Calculated properties

We ran HISS on the (001) face of WNiSi in Pnma (6.9 Å film) and found that its work function is 4.50 eV.
We ran HSE06 hybrid DFT on the (100) face of HfCoSi in P4/nmm (11.1 Å film) and found that its work function is 4.01 eV.